Calculated properties

crystal  space group  system  functional  density of states within about 0.4 eV of the Fermi energy [states/eV per atom]  spin polarization near E_F [%]  net spin magnetization integrated over the cell [μB]  maximum local spin moment [μB]
TbRh3B2  #191  chlorine substituting for boron, 1 in every 12 substituted  HSEsol  0.278  0.59  36.78  6.083